First-principles data

F11 Np2 U1 (Ibam) by r2SCAN+U → plasma frequency 0.34 eV, Fermi velocity vF (rms) 0.52 ×10⁵ m/s, ρλ 239 ×10⁻¹⁶ Ω m², smallest intraband plasma frequency 0.04 eV, largest intraband plasma frequency 0.51 eV, electrical resistivity times electron mean free path (ρ·λ) for transport along the best axis 116 ×10⁻¹⁶ Ω m²
Co2 Fe1 Ge2 (Pmma) by r2SCAN meta-GGA → plasma frequency 4.21 eV, Fermi velocity vF (rms) 3.43 ×10⁵ m/s, ρλ 11.2 ×10⁻¹⁶ Ω m², smallest intraband plasma frequency 2.92 eV, largest intraband plasma frequency 5.54 eV, electrical resistivity times electron mean free path (ρ·λ) for transport along the best axis 6.61 ×10⁻¹⁶ Ω m²